Simulation summary

Calculations on tetragonal AgGaSe2 (110)/chalcopyrite MgGeAs2 (110) with r2SCAN+rVV10 (remark: not checked against measurements) yield a valence offset (film less substrate) of -0.22 eV and a conduction offset (film less substrate) of -0.62 eV.

Calculations on the interface between Ni (111) and WO3 (010) (monoclinic tungsten trioxide type) with r2SCAN+rVV10 yield a spacing of 1.33 Å.

With r²SCAN, we obtain for the N-on-As substitutional defect at the interface of In0.25Ga0.75As on (001)-oriented GaAs (1.56×10¹⁴/cm²) a segregation energy (from the interior of GaAs) of -0.17 eV, a segregation energy (from the interior of In0.25Ga0.75As) of 0.00 eV, a partition energy (inside In0.25Ga0.75As less inside GaAs) of -0.17 eV and a shift of the band offsets (In0.25Ga0.75As less GaAs) of 0.04 eV.

With r2SCAN+rVV10 with HSE06 band edges, we obtain for P63/mmc Zr(10-10) on I4/m Ga2Te5(100) (remark: this method failed a lab check: a barrier's change between two metals on one substrate) an electron barrier of 1.16 eV and a hole barrier of 0.34 eV.

With dielectric-dependent PBE0, we obtain for a-Si0.7P0.3O2.15/GaN (remark: a learned potential made the glass) a calculated insulator gap of 9.370 eV.

Calculations on the interface between CuAu (101) and CaMoO4 (001) (scheelite type) with r2SCAN+rVV10 with HSE06 band edges yield an electron barrier of 0.85 eV.

Calculations on tetragonal Ni2B (101)/tetragonal KrF2 (101) with r2SCAN+rVV10 with HSE06 band edges (remark: this method failed a lab check: a barrier's change between two metals on one substrate) yield an electron barrier of 0.53 eV and a hole barrier of 4.11 eV.

With r2SCAN+rVV10, we obtain for the cubic HfN (100)/bcc Ta (100) interface a work of separation of 5.11 J/m², a shortest distance across of 2.14 Å and a contact potential of -1.73 eV.

With r²SCAN, we obtain for 4H-SiC(0001) substrate with an Mo(110) contact and interstitial chlorine at their interface (1.22×10¹⁴/cm²) (remark: another sort of site lies lower; the contact is strongly strained; an idealized interface; this method failed its lab check on Si and Ge) an energy relative to the main interface site (as an interstitial, in the interior of 4H-SiC) of 7.49 eV, an energy relative to the main interface site (as an interstitial, in the interface) of 0.00 eV, an energy relative to the main interface site (in place of Mo, in the first atomic layer of Mo) of -1.30 eV, an energy relative to the main interface site (as an interstitial, in the interior of Mo) of 4.55 eV and an energy relative to the main interface site (in place of Mo, in the interior of Mo) of 1.58 eV.

Calculations on InAs0.1875P0.75Sb0.0625/Zn0.75Cd0.25S0.4375Te0.5625 on InP(110) with HSE06 + spin-orbit coupling yield a hole barrier from the first layer into the second of 0.300 eV, a calculated first layer's gap of 0.943 eV and a calculated second layer's gap of 1.754 eV.

Calculations on Fd-3m ZnAl2S4(110) on P2/c MgWO4(110) with r2SCAN+rVV10 yield a work of separation of 1.06 J/m², a shortest distance across of 1.89 Å and an interface dipole of 0.68 eV.

With r²SCAN, we obtain for crystalline Ti3VN4 on a-HfO2, with 7 interfacial O atoms per nm² (remark: a learned potential made the glass; this method failed its lab check) an effective work function of 5.713 eV.